## Ir self-diffusion along the Σ5 (001) twist grain boundary in fcc Ir
DFT-r2SCAN results
remark: this method missed its lab check
migration barrier of the Ir vacancy (along [310]): 1.15 eV
migration barrier of the Ir vacancy (along [-130]): 1.15 eV